compound, case, theory, remark, result
amorphous In-Zn oxide (In:Zn = 1:2), O atom (of those within 4 Å) whose 1s level changes most at an O vacancy (charge +2), r2SCAN with a full core hole, such values missed their lab check; a learned potential made the glass; some sites aren't minima in HSE06; some sites include a lasting rearrangement of the glass, "mean O K-edge absorption centroid energy of the 3 O atoms bonded to 2 In and 1 Zn (window 528–548 eV, broadening 1 eV, energy scale calibrated to the measured peak of ZnO) 538.42 eV; mean O K-edge absorption centroid energy of the 8 O atoms bonded to 2 In and 2 Zn (window 528–548 eV, broadening 1 eV, energy scale calibrated to the measured peak of ZnO) 538.30 eV; mean O K-edge absorption centroid energy of the 10 O atoms bonded to 1 In and 3 Zn (window 528–548 eV, broadening 1 eV, energy scale calibrated to the measured peak of ZnO) 538.41 eV; O K-edge NEXAFS centroid position (528 to 548 eV, broadened by 1 eV, energy axis calibrated on the experimental ZnO peak, mean of the 5 absorbing sites with a first coordination shell of 4 Zn) 538.49 eV; mean change in the oxygen K-edge X-ray absorption onset energy of the same atom on introducing the defect (31 sites) -0.19 eV; ΔE_onset (O K-edge XAS, same atom with defect minus without, min over 31 sites) -1.05 eV"
amorphous phase of In-Ga-Zn-O with 1:3:2 cation stoichiometry, O atom (of those within 4 Å) whose 1s level changes most at an O vacancy (charge +2), r2SCAN with a full core hole, such values missed their lab check; a learned potential made the glass; some sites include a lasting rearrangement of the glass, "E_centroid (O K-edge XAS, 528–548 eV, 1 eV broadening, calibrated to expt. ZnO peak, avg. of the 3 sites bonded to 1 In + 1 Ga + 1 Zn) 538.39 eV; E_centroid (O K-edge XAS, 528–548 eV, 1 eV broadening, calibrated to expt. ZnO peak, avg. of the 3 sites bonded to 1 In + 1 Ga + 2 Zn) 538.47 eV; mean change in the oxygen K-edge X-ray absorption onset energy of the same atom on introducing the defect (33 sites) -0.13 eV; ΔE_onset (O K-edge XAS, same atom with defect minus without, min over 33 sites) -1.27 eV; shift of the O K-edge absorption threshold with respect to the same atom in the absence of the defect, maximum across 33 sites 0.81 eV; 1σ(ΔE_onset) for O K-edge absorption over 33 sites 0.55 eV"
amorphous phase of In-Ga-Zn-O with 5:1:3 cation stoichiometry, hydroxyl's O at interstitial H (charge +1), LAK with a full core hole on r2SCAN geometries, such values missed their lab check; a learned potential made the glass; some sites aren't minima in HSE06; some sites include a lasting rearrangement of the glass, "O K-edge XAS centroid (528–548 eV, 1 eV broadening, calibrated to the measured ZnO peak, averaged over 25 sites) 539.34 eV; center of gravity of the O K-edge absorption spectrum between 528 and 548 eV (broadened by 1 eV, calibrated against the measured peak of ZnO, lowest of 25 sites) 538.80 eV; highest of 25 site-resolved oxygen K-edge absorption centroids (taken from 528 to 548 eV, spectra broadened by 1 eV and calibrated to the experimental ZnO peak) 539.75 eV; dispersion (1 s.d.) of oxygen K-edge X-ray absorption centroids across 25 sites 0.23 eV; mean O K-edge absorption centroid energy of the 8 O atoms bonded to 2 In and 1 Zn (window 528–548 eV, broadening 1 eV, energy scale calibrated to the measured peak of ZnO) 539.20 eV; O K-edge NEXAFS centroid position (528 to 548 eV, broadened by 1 eV, energy axis calibrated on the experimental ZnO peak, mean of the 7 absorbing sites with a first coordination shell of 3 In) 539.44 eV"
amorphous In-Ga-Zn oxide (In:Ga:Zn = 5:1:6), O atom (of those within 4 Å) whose 1s level changes most at an O vacancy (charge 0), r2SCAN with a full core hole, such values missed their lab check; a learned potential made the glass; some sites may ionize in a larger cell; some sites include a lasting rearrangement of the glass, "E_centroid (O K-edge XAS, 528–548 eV, 1 eV broadening, calibrated to expt. ZnO peak, avg. of the 3 sites bonded to 2 In + 1 Ga + 1 Zn) 538.37 eV; mean O K-edge absorption centroid energy of the 5 O atoms bonded to 1 In and 3 Zn (window 528–548 eV, broadening 1 eV, energy scale calibrated to the measured peak of ZnO) 538.42 eV; mean change in the oxygen K-edge X-ray absorption onset energy of the same atom on introducing the defect (26 sites) -0.16 eV; ΔE_onset (O K-edge XAS, same atom with defect minus without, min over 26 sites) -0.50 eV; shift of the O K-edge absorption threshold with respect to the same atom in the absence of the defect, maximum across 26 sites 0.51 eV; 1σ(ΔE_onset) for O K-edge absorption over 26 sites 0.29 eV"